At the r2SCAN+rVV10//rev-vdW-DF2 level, MoO2–acac bond cleavage in MoO2(acac)*, leaving MoO2* and acac*, on Mo(110) (acac: acetylacetonate) (remark: this method puts whole depositions too far uphill) shows a ΔEr (each adsorbed species calculated separately) of -0.35 eV.

According to r2SCAN, the 24 Ga atoms in amorphous InGaZnO4 of low density (5.53 g/cm³) (defect-free, quenched sample 1) (remark: such values missed their lab check; a learned potential made the glass) has a mean absolute ⁷¹Ga quadrupolar coupling constant C_Q over all sites of 15.5 MHz, an average magnitude of C_Q(⁷¹Ga) for the 20 Ga atoms bonded to 4 O of 15.2 MHz and an average magnitude of C_Q(⁷¹Ga) for the 4 Ga atoms bonded to 5 O of 17.0 MHz.

At the PBE0-D3(BJ) level, the gas-phase reaction TaCl4(StBu) → TaCl4(SH) + Me2C=CH2 (remark: not checked against measurements) shows an enthalpy change of the reaction at 298 K of 80.0 kJ mol⁻¹ and an entropy change of the reaction at 298 K and 1 bar of 186 J/(mol K).

According to LC-ωPBE-D3(BJ)/SMD//B3LYP-D4 with no outer waters, the aqueous conversion of [Co(C2H4NO2)(H2O)4]⁺ (octahedral, quartet, ligand bound by 1 amine N and 1 carboxyl O) to [Co(C2H4NO2)(H2O)3]⁺ (trigonal bipyramidal, quartet, ligand bound by 1 amine N and 1 carboxyl O) (balanced by liquid water; ligand, in any protonation state: glycinate) (remark: not checked against measurements) has a standard free energy change ΔG° at 25 °C of 11.8 kJ mol⁻¹.